With ωB97M-V/SMD//B3LYP-D4 with no outer waters, we obtain for [TaF3(OH)2(H2O)] in water (six-coordinate octahedral, total spin 0) a lowest Wiberg bond order from Ta to F of 0.64, a highest Wiberg bond order from Ta to F of 0.74, a lowest Wiberg bond order from Ta to hydroxide of 0.91, a highest Wiberg bond order from Ta to hydroxide of 1.06 and a Wiberg bond order from Ta to water of 0.35.